Simulation summary

With DFT (PBEsol), we obtain for CuScSrSeTe$_{2}$ (space group Cmcm) a shear modulus (VRH average) of 31.33 GPa, a polycrystalline Young's modulus (Hill) of 78.37 GPa, a Voigt-Reuss-Hill Poisson ratio ν$_{VRH}$ of 0.251, a longitudinal sound velocity v$_{l}$ (polycrystalline) of 3.987 km/s and a polycrystalline transverse sound velocity of 2.300 km/s.
Calculations on Ni$_{4}$Rh$_{2}$WNb (space group Cmmm) with HISS yield a calculated bandgap energy of 0.00 eV.
Calculations on a 2D sheet of SbSeCl (space group C2/m) (1 ML) with r2SCAN+D3(BJ) yield an ionisation energy of 6.27 eV.
With AM05, we obtain for Ga$_{5}$Pd (space group I4/mcm) (remark: doubtful) an electronic DOS in a window of about ±0.4 eV centered on the Fermi energy of 0.249 states/eV per atom.
With rVV10, we obtain for Ti$_{2}$HfTe$_{6}$ (space group P-31m) a bulk modulus B$_{0}$ of 32 GPa.
With r2SCAN meta-GGA, we obtain for a neutral Ti vacancy in HfTiNi2Cu2Ga2 (space group P-4m2) (32-atom cell, from the pure elements) an E$_{f}$ of 0.33 eV.
Calculations on RhTiAs (space group F-43m) with SevenNet-0 (machine-learned potential) yield a shear modulus (VRH average) of 26.23 GPa, a polycrystalline Young's modulus (Hill) of 74.27 GPa, an elastic stiffness coefficient c$_{11}$ of 184.0 GPa, an elastic stiffness coefficient c$_{12}$ of 128.5 GPa, an elastic stiffness coefficient c$_{44}$ of 25.26 GPa and a Voigt-Reuss-Hill Poisson ratio ν$_{VRH}$ of 0.416.
With DFT (PBEsol), we obtain for the (110) surface of CoNi2Cu2Al5 (space group P4mm) (6.1 Å film) an electron work function of 4.77 eV.